DFT results

- LiLuRhSb (F-43m): HSE06 calculated band gap 0.91 eV
- Ga2SeS (R3m), under biaxial strain of +1% in the (0001) plane: r2SCAN+D3(BJ) calculated smallest direct gap 1.507 eV
- V3Fe4Ga (Pmmm): r2SCAN (remark: doubtful) volume 12.6 Å³/atom
- C12H10CuN12 (P-1), under biaxial strain of -1.5% in the (001) plane: PBE0-1/3 net moment 0.03 μB/atom
- Hf3Mn2Ag (P4/mmm): HSE06 density of states within about 0.2 eV of the Fermi level 0.384 states/eV per atom, shear modulus (Hill average) 74.07 GPa, Young's modulus (Hill average) 188.6 GPa, elastic constant C11 283.9 GPa, elastic constant C12 68.17 GPa, elastic constant C13 90.75 GPa
- TaNb3AsP3 (Cm), under biaxial strain of -1.5% in the (001) plane: r2SCAN longest distance from Ta to its first shell of neighbours 2.598 Å, strain normal to the (001) plane 1.263 %
- Au4AgSb (Cmmm): PBEsol volume 18.3 Å³/atom
- BaSrSbCl (R3m): r2SCAN+rVV10+SOC volume 36.5 Å³/atom
- Mg2Be3Se4Te (Imm2): r2SCAN volume 21.7 Å³/atom
- NiCu4S5 (I-4): HSE06 calculated band gap 0.00 eV
- ScInPbBr6 (P312): SevenNet-l3i5 (machine-learned potential) (remark: without LO-TO splitting) top optical phonon 188 cm-1
- AlAu3O6 (C2/m), +0.5% uniaxial strain parallel to [010]: HSE06 lattice constant b 6.131 Å, lattice constant c 4.404 Å, density 9.675 g/cm³, mean distance to the nearest neighbour 1.930 Å, shortest distance from Al to its first shell of neighbours 1.894 Å, longest distance from Al to its first shell of neighbours 1.954 Å
- Bi2O3 (P31c), under biaxial strain of -1.2% in the (0001) plane: HSE06 calculated smallest direct gap 2.433 eV; vs measured: unstrained Bi2O3 (β, tetragonal, P-421c): band gap 2.58 eV
- Co2Cu4AgPt (Pmm2): EAM (force field) bulk modulus 136 GPa
- ScZrTaO6 (P42nm): r2SCAN energy of formation -3.57 eV/atom
- La4Zr3TiBi2Sb2 (C2): PET-OMat-S (machine-learned potential) volume 28.4 Å³/atom
- Mg5Se4Te (I4/mmm): r2SCAN (remark: doubtful) hole mass (harmonic mean over directions) 0.410 m_e
- TaPtS4 (P2/m): r2SCAN+D3(BJ) density of states within about 0.2 eV of the Fermi level 0.530 states/eV per atom
- TaB12 (Fm-3m): PET-OMat-S (machine-learned potential) bulk modulus 245 GPa
- FePdSb (P4/nmm), 90° spiral magnetic order: r2SCAN (remark: doubtful) energy relative to the parallel start 151.9 meV per Fe atom
- AuAg (P21/m): EAM (force field) volume 16.9 Å³/atom
- Pt10CuNi (P2/m): mBEEF (remark: doubtful: it includes the strain energy of another functional's geometry) energy of formation -0.02 eV/atom
- InAl7N2P6 (Pmm2): LDA (remark: doubtful: it includes the strain energy of another functional's geometry) energy of formation -0.60 eV/atom
- InGa5Te3Se3 (Cm), under biaxial strain of -0.5% in the (001) plane: HSE06+D3(BJ) calculated band gap 1.68 eV